fluorinated (-111) facet of m-HfO$_2$ (θ_F = 18.3 nm⁻²), surface Hf atom (bonded to 4 F and 4 O; 2.2 Å below the adsorbate-free surface's top heavy atom; one of 2 alike) beside reacted SF4 (split into F3S (with no bond to the surface) and F (on Hf)), θ = 0.76 nm⁻²
functional: r2SCAN ΔSCF on r2SCAN+rVV10 geometries
remark: its lab check passed, but had no case like this; the surface is metastable, as it has a lower form; its calibration, in a metal, may not carry over; other products may be lower; less sure for a transition metal in a compound
core-level Hf 4f7/2 binding energy (from the vacuum level of the adsorbate-free surface, calibrated to one measured line): 24.78 eV